Simulation summary

r2SCAN on HSE06 geometries run on baddeleyite-type hafnium(IV) oxide, pair made of Ti incorporated on the Hf sublattice and interstitial O, charge -1, spin 1/2, about C1 symmetry, nucleus: Hf with 8 O at 2.05 to 2.33 Å, 2.12 Å from the atom with the most spin (remark: this charge is never the stable one; the isotropic part lacks core polarization) finished: isotropic hyperfine coupling constant of ¹⁷⁷Hf = -24.8 MHz, ¹⁷⁷Hf anisotropic hyperfine parameter b (A∥ = a + 2b) = -0.59 MHz
r2SCAN on HSE06 geometries run on ordered Hf0.5Zr0.5O2 [Pc], pair made of Al incorporated on the Zr sublattice and Si incorporated on the Hf sublattice, polar orthorhombic phase, Hf and Zr in alternate (001) planes, charge 0, spin 1/2, about C1 symmetry, nucleus: Hf with 7 O at 2.00 to 2.74 Å, 2.74 Å from the atom with the most spin (remark: a lower, rearranged state exists; the isotropic part lacks core polarization) finished: isotropic hyperfine coupling constant of ¹⁷⁷Hf = -5.21 MHz, ¹⁷⁷Hf anisotropic hyperfine parameter b (A∥ = a + 2b) = 0.15 MHz